Calculated properties

compound & system & theory & remark & cobalt 2p3/2 electron binding energy below the Fermi level after calibration against a single experimental peak [eV] \\
\hline
bare Co(0001) & surface Co atom (bonded to 9 Co, and to F and Mo of the adsorbate; level with the adsorbate-free surface's top heavy atom) beside reacted MoF6 (split into F5Mo (on Co) and F (on Co)), coverage 1.19 per nm² & RPBE ΔSCF on r²SCAN+rVV10 geometries & its lab check passed, but had no case like this; its calibration, in a metal, may not carry over; other products may be lower; about the mean of a spin-split line & 778.18 \\
clean Si-Co-Si trilayer-terminated CoSi$_{2}$(111) & surface Co atom (bonded to 7 Si, and to Cl of the adsorbate; 0.5 Å below the adsorbate-free surface's top heavy atom) beside adsorbed atomic Cl, coverage 0.91 per nm² & PBEsol ΔSCF on r²SCAN+rVV10 geometries & its lab check passed, but had no case like this; its calibration, in a metal, may not carry over & 778.28 \\